Computed values

Compound & System & Functional & Remark & ¹¹⁵In quadrupolar coupling constant C_Q [MHz] \\
\hline
amorphous phase of InGaZnO$_4$ (3 K/ps quench) & In atom (bonded to 6 O at 2.10 to 2.37 Å), quenched structure 3, no defects & r2SCAN with semicore states & such values missed their lab check, which had only other elements; a learned potential made the glass & 189 \\